Computed values

| Crystal | Case | Theory | Remark | Elastic constant C11 [GPa] | Elastic constant C22 [GPa] | Elastic constant C33 [GPa] | Elastic constant C23 [GPa] | Elastic constant C13 [GPa] | Elastic constant C12 [GPa] |
|---|---|---|---|---|---|---|---|---|---|
| orthorhombic Pca2_1 ZrO₂ with Al and Ga on 6.25% and 6.25% of the cation sites and compensating V_O on 3.12% of the O sites | at zero stress, single quasirandom Zr₂₈Al₂Ga₂O₆₂ supercell without domain walls, tensor axes: 1 long axis, 3 along P (P = 0 in fluorite) | DFT (PBEsol) | not checked against measurements; the polar phase is strongly distorted | 284 | 350 | 349 | 125 | 92 | 118 |
| polar orthorhombic (Pca21) Hf0.5Zr0.5O2 with Si on 3.12% of the cation sites and uncompensated vacancies on 3.12% of the O sites | stress-free, one quasi-random Zr16Hf15SiO62 cell, single domain, axis 1 the long one and 3 along the polarization as counted from fluorite | DFT (LDA) | not checked against measurements | 367 | 355 | 359 | 117 | 111 | 134 |